Simulation summary

CaLa3Rh4O14 (No. 53); r2SCAN (remark: the magnetic order is undecided); magnetization M 0.00 μB/atom
Sr2BiI (No. 166); r²SCAN+rVV10; magnetization M 0.00 μB/atom
LaPaO4 (No. 141); r2SCAN; magnetization M 0.00 μB/atom
Cs2NaZrTeI5 (No. 79); r²SCAN+rVV10; magnetization M 0.00 μB/atom
Mg2RuB6 (No. 55); r²SCAN+rVV10; magnetization M 0.00 μB/atom
AlOs2O6 (No. 136); r2SCAN; magnetization M 0.08 μB/atom
InSnAsSe (P3m1); r²SCAN+rVV10; magnetization M 0.00 μB/atom
YBe2VN4 (No. 121); r2SCAN; magnetization M 0.00 μB/atom
CaHfNi2Sb2 (No. 115); r2SCAN; magnetization M 0.00 μB/atom
CsInSb2As2 (C2); r²SCAN+rVV10; magnetization M 0.00 μB/atom
(S4)(S6)(As4O6)2 (Cm); HSE06+D3; magnetization M 0.00 μB/atom
MnPd3 (No. 194); r2SCAN; magnetization M 1.26 μB/atom
Ga3AsP3H3 (No. 36); HSEsol; magnetization M 0.00 μB/atom
magnesium cobaltite (No. 63); r2SCAN; magnetization M 0.00 μB/atom
barium monoxide (No. 194); HSE06; magnetization M 0.00 μB/atom
Ba4SbPO (No. 107); r²SCAN+rVV10; magnetization M 0.00 μB/atom